Calculated properties

We ran hybrid DFT (HSE06) on Si on C's site near the interface of SiO2 on 4H-SiC(11-20) (2.0 Å into the 4H-SiC from interface 1, at a site bonded to 4 Si) (remark: one site in one model) and found that its net spin moment (charge state -1) is 1 μB, its length of the Si atom's shortest bond, to Si (charge state -1) is 2.186 Å, its intrinsic atomic orbital (IAO) charge of the Si atom (charge state -1) is -0.19 e and its largest Hirshfeld spin of one atom, on C (charge state -1) is 0.25 μB.